Simulation summary

r2SCAN meta-GGA gives an O atom (bonded to 1 Ga and 2 Zn; 2.85 Å from the defect) at an O vacancy (charge 0; the missing O was bonded to 3 Ga; nearest metals Ga at 1.4 Å, Ga at 1.5 Å, Ga at 2.8 Å, Ga at 3.4 Å and Ga at 3.6 Å) in amorphous GaZnO_x (Ga/Zn = 2/1) (remark: not checked against measurements; a learned potential made the glass; includes a lasting rearrangement of the glass; with the core hole its sign may differ) an O 1s XPS binding energy shift (initial-state approximation) referenced to the mean of all O sites in the defect-free film of -0.83 eV and an O 1s binding energy shift in the initial-state approximation, relative to the same atom without the defect of -0.30 eV.
r2SCAN meta-GGA gives an O atom (neighbours Ga at 1.81 Å (which has 4 O), Ga at 1.82 Å (4 O), Zn at 2.03 Å (5 O)) in amorphous multicomponent oxide with In, Ga and Zn cations in a mole ratio of 1:4:1 (pristine, quenched model 3) (remark: not checked against measurements; a learned potential made the glass) an O 1s XPS binding energy shift (initial-state approximation) referenced to the mean of all O sites in the defect-free film of 0.04 eV.